{"formula": "clean Ru(0001) surface", "case": "bis(cyclopentadienyl)cobalt adsorbed on a full inhibitor layer of bis(dimethylamino)dimethylsilane (bound by SiMe2(NMe2)2 → SiC6H17N2* + ½ H2; 1.9 per nm²), less one molecule per cell,, 1.57 nm² cell", "xc": "transition-state theory on rev-vdW-DF2//r²SCAN+rVV10", "remark": "not checked against measurements; with estimated vibrations", "molecular desorption activation energy from the local Arrhenius slope at 250 °C [eV]": 1.14, "lg(k_des/s⁻¹), molecular desorption, T = 150 °C": 4.3, "lg(k_des/s⁻¹), molecular desorption, T = 250 °C": 6.9, "lg(k_des/s⁻¹), molecular desorption, T = 350 °C": 8.6}
{"formula": "amorphous HfO2 with 6.7 OH per nm²", "case": "reaction Hf(NEtMe)4 → HfC12H32N4(H)* (in which the surface's O-H bond parts, with what it took from the surface in brackets; Hf(NEtMe)4 = tetrakis(ethylmethylamido)hafnium) at a full inhibitor layer of butanethiol (bound by BuSH + OH* → C4H9S* + H2O; 3.3 per nm²), less one molecule per cell,, 1.19 nm² cell, gas at 10 Pa", "xc": "transition-state theory on r²SCAN+rVV10", "remark": "not checked against measurements; from a constrained structure, not a true saddle; one patch of a glass that a learned potential made; the product can fall back, so it assumes a further step that takes 1 s; with estimated vibrations", "lg(r_net / s⁻¹) per site, competing pathways excluded, T = 150 °C": 0.4, "lg(r_net / s⁻¹) per site, competing pathways excluded, T = 250 °C": -3.2, "lg(r_net / s⁻¹) per site, competing pathways excluded, T = 350 °C": -5.6}
{"formula": "clean Pt(111) surface", "case": "reaction C6H17N2Si* → CH2* + C5H15N2Si* at a full inhibitor layer of bis(dimethylamino)dimethylsilane (bound by SiMe2(NMe2)2 → SiC6H17N2* + ½ H2; 1.2 per nm²), 1.67 nm² cell", "xc": "r²SCAN+rVV10", "remark": "this method missed its lab check on layers' densities and losses", "activation energy barrier [eV]": 1.24}
{"formula": "uncovered WC(0001) terminated by W", "case": "reaction HfCp(NMe2)3 → Hf(NMe2)3* + C5H5* (HfCp(NMe2)3 = (cyclopentadienyl)tris(dimethylamido)hafnium), 0.88 nm² cell", "xc": "r²SCAN+rVV10", "remark": "crowded by its periodic images", "smallest of the 5 scissile hafnium–carbon bond distances at the transition state [Å]": 2.95, "longest hafnium–carbon distance in the transition state among the 5 such bonds broken in the reaction [Å]": 5.08, "minimum possible magnitude of the transition state's imaginary frequency [1/cm]": 42}
{"formula": "TiN(100) (clean surface)", "case": "reaction Ru(tmm)(CO)3 → Ru(tmm)(CO)2* + CO* (Ru(tmm)(CO)3 = tricarbonyl(trimethylenemethane)ruthenium) at a full inhibitor layer of pentanenitrile (bound by BuCN → C5H8N* + ½ H2; 2.8 per nm²), 1.78 nm² cell, gas at 10 Pa", "xc": "transition-state theory on optB88-vdW//r²SCAN+rVV10", "remark": "not checked against measurements; from a constrained structure, not a true saddle; with estimated vibrations", "log10(k_rev/s⁻¹) at 250 °C": 3.5}
{"formula": "amorphous Si3N4 with 4.3 NH2 and 4.3 NH per 100 Å² of surface", "case": "reaction N-H* + SiCl4 → N-SiCl3* + HCl, 1.16 nm² cell", "xc": "ωB97M-V//r²SCAN+rVV10", "remark": "r2SCAN+rVV10 missed its lab check on barriers; a lower path may exist; an adduct forms first, over the path's highest saddle; its edge-sharing tetrahedra may be unusually reactive; one patch of a glass that a learned potential made; the slab has a lower form", "transition-state energy (relative to the separated reactants, after an earlier step) [eV]": -0.36, "transition-state energy of an earlier step on adsorption (relative to the separated reactants) [eV]": -0.31}
{"formula": "bare W(110)", "case": "tetrakis(dimethylamido)hafnium adsorbed on a full inhibitor layer of (tert-butyl)(dimethylamino)dimethylsilane (bound by SiMe2(tBu)(NMe2) → SiC8H20N* + ½ H2; 2.0 per nm²), less one molecule per cell,, 1.48 nm² cell", "xc": "transition-state theory on optB88-vdW//r²SCAN+rVV10", "remark": "not checked against measurements; with estimated vibrations", "lg(k_des/s⁻¹), molecular desorption, T = 150 °C": 11.1}
{"formula": "amorphous SiO2 with 4.1 OH/nm²", "case": "bis(ethylcyclopentadienyl)ruthenium adsorbed on a full inhibitor layer of benzoic acid (bound by PhCOOH + OH* → C7H5O2* + H2O; 3.4 per nm²), less one molecule per cell,, 1.45 nm² cell, gas at 10 Pa", "xc": "transition-state theory on r²SCAN+rVV10", "remark": "not checked against measurements; one patch of a glass that a learned potential made; the slab has a lower form; with estimated vibrations", "log₁₀ of the equilibrium fractional surface coverage of the undissociated molecule at 250 °C, reactions excluded": -3.2}
{"formula": "clean Cu(111) surface", "case": "reaction [C8H17O3P]H* + HfCl4 → [C8H17O3P]HfCl3* + HCl at a full inhibitor layer of octylphosphonic acid (bound by OctPO3H2 → PC8H18O3* + ½ H2; 5.4 per nm²), less one molecule per cell,, 1.48 nm² cell", "xc": "r²SCAN+rVV10", "remark": "not checked against measurements; the reference layer relaxed to a lower form; the top may be a constrained point on the way into the layer", "ΔETS (vs. separated reactants) [eV]": 0.70}
{"formula": "wz-CoO(0001) with 5.7 bridging OH nm⁻², as a model of the native oxide on cobalt", "case": "reaction [C4H9O3P]H* + Hf(NMe2)4 → [C4H9O3P]Hf(NMe2)3* + HNMe2 (Hf(NMe2)4 = tetrakis(dimethylamido)hafnium) at a full inhibitor layer of butylphosphonic acid (bound by BuPO3H2 → PC4H10O3* + H*; 2.8 per nm²), 1.40 nm² cell, gas at 10 Pa", "xc": "transition-state theory on HSE06-D3(BJ)//r²SCAN+rVV10", "remark": "not checked against measurements; a chelated product may be lower; a surface atom is drawn up, over an unknown barrier; an upper limit; with estimated vibrations", "Arrhenius desorption energy E_des of the gaseous product, T = 250 °C [eV]": 0.57, "log10 of the rate coefficient for desorption of the gaseous product in s⁻¹ at 250 °C": 11.3}
{"formula": "clean Mo(110) surface", "case": "reaction MoO2Cl2 → MoO2Cl2* (between the inhibitors) at a full inhibitor layer of hexanethiol (bound by HexSH → C6H13S* + ½ H2; 5.9 per nm²), less one molecule per cell,, 1.54 nm² cell", "xc": "rev-vdW-DF2//r²SCAN+rVV10", "remark": "not checked against measurements; the inhibitors move aside, over an unknown barrier; the reference layer relaxed to a lower form; the top may be a constrained point on the way into the layer", "ΔETS (vs. separated reactants) [eV]": 0.00}
{"formula": "amorphous WO3 with 4.1 OH per nm² (a model of tungsten's native oxide)", "case": "HfCl4 adsorbed on a full inhibitor layer of trimethoxy(propyl)silane (bound by Si(nPr)(OMe)3 + H* → SiC5H13O2* + CH4O; 2.0 per nm²), 1.46 nm² cell", "xc": "transition-state theory on r²SCAN+rVV10", "remark": "not checked against measurements; one patch of a glass that a learned potential made; with estimated vibrations", "molecular desorption activation energy from the local Arrhenius slope at 250 °C [eV]": 0.90, "log10 A (s⁻¹), molecular desorption, 250 °C": 17.6, "lg(k_des/s⁻¹), molecular desorption, T = 150 °C": 6.9, "lg(k_des/s⁻¹), molecular desorption, T = 250 °C": 9.0, "lg(k_des/s⁻¹), molecular desorption, T = 350 °C": 10.3}